Simulation summary

## Al2TaNbO8 (P2)
DFT-PBE results
remark: doubtful
hole effective mass (harmonic mean over directions): 1.652 m_e

## rhombohedral Sn₂GeSi₃N₈ (No. 160)
DFT-PBEsol results
hole effective mass (harmonic mean over directions): 1.116 m_e
Voigt–Reuss–Hill shear modulus: 151.4 GPa
aggregate Young's modulus Y (VRH): 373.1 GPa
elastic stiffness coefficient c11: 463.3 GPa
elastic stiffness coefficient c12: 131.9 GPa
elastic stiffness coefficient c13: 98.70 GPa

## monoclinic Cd₄S₂TeSe (No. 6)
DFT (r2SCAN) results
remark: doubtful
hole effective mass (harmonic mean over directions): 0.535 m_e

## W2MoS5Se (Cm), sheet, 1 layer
r2SCAN+D3(BJ) results
remark: doubtful
hole effective mass (harmonic mean over directions): 0.458 m_e

## 4H-GaSe, sheet, thickness of 2 layers
r2SCAN+D3(BJ) results
hole effective mass (harmonic mean over directions): 2.918 m_e

## orthorhombic cesium rubidium silver iodide CsRbAg₄I₆ (No. 38)
DFT-PBEsol results
hole effective mass (harmonic mean over directions): 0.688 m_e
Voigt–Reuss–Hill shear modulus: 5.71 GPa
aggregate Young's modulus Y (VRH): 14.81 GPa
Γ-point frequency of the computational cell's topmost phonon branch: 155.8 cm^-1
ΔH_mix relative to CsAg₂I₃ (Cmcm) and RbAg₂I₃ (Cmcm): 0.263 meV per atom
Poisson's ratio νH in the Hill approximation: 0.296

## MoSeTe, sheet
DFT-PBE results
remark: doubtful
hole effective mass (harmonic mean over directions): 0.810 m_e

## monoclinic Cd₂Hg₂MgZnTe₆ (No. 5)
DFT (r2SCAN) results
hole effective mass (harmonic mean over directions): 0.180 m_e
ΔH_mix relative to CdHgZnTe₃ (Imm2) and CdHgMgTe₃ (Imm2): 0.281 meV per atom

## alpha-CsPbI3 (Pm-3m)
DFT-PBE results
hole effective mass (harmonic mean over directions): 0.156 m_e

## monoclinic LiAlSiGeO₆ (No. 5)
MS2 results
hole effective mass (harmonic mean over directions): 2.196 m_e

## monoclinic ScAlSi₂O₇ (No. 5)
MS2 results
remark: doubtful
hole effective mass (harmonic mean over directions): 2.635 m_e

## 1T-HfS2 (P-3m1)
GLLB-SC results
hole effective mass (harmonic mean over directions): 0.859 m_e

## CdGeSe2 (R3m)
DFT (r2SCAN) results
remark: doubtful: the gap is so narrow that the bands may be inverted
hole effective mass (harmonic mean over directions): 0.631 m_e

## Si4C2SnGe (Pm)
DFT (r2SCAN) results
hole effective mass (harmonic mean over directions): 0.246 m_e
ΔH_mix relative to Si₂CGe (Pmn21) and Si₂CSn (Pmn21): 13.08 meV per atom

## HgZn3Te2Se2 (Cm)
GLLB-SC results
hole effective mass (harmonic mean over directions): 0.202 m_e

## In2SeS (Cm), sheet, 1 layer
vdW-DF-cx results
remark: doubtful
hole effective mass (harmonic mean over directions): 3.697 m_e

## tetragonal Ca₄OF₆ (No. 137)
DFT (LDA) results
remark: doubtful
hole effective mass (harmonic mean over directions): 8.179 m_e

## rhombohedral indium gallium aluminum oxide InGa₂AlO₆ (No. 146)
DFT-PBEsol results
remark: doubtful
hole effective mass (harmonic mean over directions): 1.575 m_e

## orthorhombic NaLi₂N₃O₆ (No. 44)
DFT (LDA) results
remark: doubtful
hole effective mass (harmonic mean over directions): 2.826 m_e

## hexagonal Cu₂Bi₂Al₂S₃Cl₈ (No. 176), sheet, thickness of 2 layers
PBE+D3(BJ) results
hole effective mass (harmonic mean over directions): 0.308 m_e

## InGaAlAs3 (P3m1)
rSCAN results
hole effective mass (harmonic mean over directions): 0.131 m_e

## monoclinic Cs₃RbAs₄O₈ (No. 6)
DFT (r2SCAN) results
remark: doubtful
hole effective mass (harmonic mean over directions): 4.042 m_e

## triclinic GeCSi₄ (No. 2)
DFT-PBE results
remark: doubtful
hole effective mass (harmonic mean over directions): 0.286 m_e

## monoclinic HfSSe (No. 10), sheet, thickness of 3 layers
GLLB-SC results
hole effective mass (harmonic mean over directions): 0.232 m_e